First-principles data

At the PBEsol (partly with r²SCAN force constants) + T-matrix and Boltzmann transport level, a barium-on-aluminum substitution (Ba_Al) in aluminium nitride (charge -1, no free-carrier scattering, 1e20 defects/cm³) (remark: the same calculation in r2SCAN missed its lab check on dopants that give free carriers; the defect's scattering is probably a little low; from a small supercell, whose images affect the defect strongly) shows a 300 K lattice thermal conductivity k⊥c of 89.6 W/m-K and a phonon thermal conductivity parallel to the c-axis at T = 300 K of 95.8 W/m-K.
According to HSE06 (partly with r²SCAN force constants) + T-matrix and Boltzmann transport, an interstitial magnesium atom (Mg_i) in zinc-blende Ge0.5Si0.5 (ordered model, charge +2, no free-carrier scattering, 1e20 defects/cm³) (remark: the same calculation in r2SCAN missed its lab check on dopants that give free carriers; the real, disordered material conducts heat much less well) has a lattice thermal conductivity κL at 300 K for a boundary mean free path of 20 nm of 8.52 W/m-K, a lattice thermal conductivity κL at 300 K for a boundary mean free path of 100 nm of 19.9 W/m-K and a lattice thermal conductivity κL at 300 K for a boundary mean free path of 1000 nm of 45.9 W/m-K.
At the r²SCAN + T-matrix and Boltzmann transport level, a selenium-on-arsenic substitution (Se_As) in indium monoarsenide (charge +1, no free-carrier scattering) (remark: this method missed its lab check on dopants that give free carriers; the defect's scattering is probably a little low; the host's gap nearly or wholly closes in this functional) shows a lattice thermal conductivity κL (300 K, 1e17 defects/cm³) of 24.2 W/m-K, a lattice component of the thermal conductivity at 300 K with 1 × 10¹⁸ defects per cm³ of 24.1 W/m-K, a phonon thermal conductivity at 300 K and a defect density of 1 × 10¹⁹ cm⁻³ of 23.7 W/m-K, a lattice contribution to the thermal conductivity at 300 K with 1 × 10²⁰ defects per cm³ of 20.9 W/m-K and a lattice thermal conductivity at 300 K for a defect concentration of 1 × 10²¹ cm⁻³ of 13.0 W/m-K.
At the r²SCAN + T-matrix and Boltzmann transport level, zirconium at a substitutional site (Zr_Ge) in germanium (neutral, Zr relaxed off the site) (remark: this method missed its lab check) shows a lattice thermal conductivity κL (300 K, 1e17 defects/cm³) of 60.2 W/m-K, a lattice component of the thermal conductivity at 300 K with 1 × 10¹⁸ defects per cm³ of 58.9 W/m-K, a phonon thermal conductivity at 300 K and a defect density of 1 × 10¹⁹ cm⁻³ of 50.4 W/m-K, a lattice contribution to the thermal conductivity at 300 K with 1 × 10²⁰ defects per cm³ of 28.6 W/m-K and a lattice thermal conductivity at 300 K for a defect concentration of 1 × 10²¹ cm⁻³ of 10.1 W/m-K.
At the HSE06 (partly with r²SCAN force constants) + T-matrix and Boltzmann transport level, a boron-on-nitrogen substitution (B_N) in gallium mononitride (charge +4, B relaxed off the site, like an interstitial beside a vacancy, no free-carrier scattering, 1e20 defects/cm³, averaged over directions) (remark: the same calculation in r2SCAN missed its lab check on dopants that give free carriers; the defect's scattering is probably a little low; from a small supercell, whose images affect the defect strongly; the force constants are rough) shows a κL (300 K, defect IFC perturbation only) of 55.5 W/m-K.
According to PBEsol (partly with r²SCAN force constants) + T-matrix and Boltzmann transport, As on O's site in α-Ga2O3 (space group R-3c) (charge -1, no free-carrier scattering, 1e20 defects/cm³, averaged over directions) (remark: the same calculation in r2SCAN missed its lab check on dopants that give free carriers) has a LTC at 300 K with the defect modelled solely by its mass difference ΔM of 14.7 W/m-K.
According to PBEsol (partly with r²SCAN force constants) + T-matrix and Boltzmann transport, Zr on Al's site in alpha-Al2O3 (space group R-3c) (charge +1, no free-carrier scattering, averaged over directions) (remark: the same calculation in r2SCAN missed its lab check on dopants that give free carriers; the defect's scattering is probably a little low) has a lattice thermal conductivity κL (300 K, 1e17 defects/cm³) of 36.4 W/m-K, a lattice component of the thermal conductivity at 300 K with 1 × 10¹⁸ defects per cm³ of 36.2 W/m-K, a phonon thermal conductivity at 300 K and a defect density of 1 × 10¹⁹ cm⁻³ of 34.5 W/m-K, a lattice contribution to the thermal conductivity at 300 K with 1 × 10²⁰ defects per cm³ of 26.8 W/m-K and a lattice thermal conductivity at 300 K for a defect concentration of 1 × 10²¹ cm⁻³ of 13.5 W/m-K.
At the PBEsol (partly with r²SCAN force constants) + T-matrix and Boltzmann transport level, an interstitial lithium atom (Li_i) in cubic boron nitride (charge +1, no free-carrier scattering) (remark: the same calculation in r2SCAN missed its lab check on dopants that give free carriers; the defect's scattering is probably a little low) shows a lattice thermal conductivity κL (300 K, 1e17 defects/cm³) of 868 W/m-K, a lattice component of the thermal conductivity at 300 K with 1 × 10¹⁸ defects per cm³ of 865 W/m-K, a phonon thermal conductivity at 300 K and a defect density of 1 × 10¹⁹ cm⁻³ of 832 W/m-K, a lattice contribution to the thermal conductivity at 300 K with 1 × 10²⁰ defects per cm³ of 652 W/m-K and a lattice thermal conductivity at 300 K for a defect concentration of 1 × 10²¹ cm⁻³ of 343 W/m-K.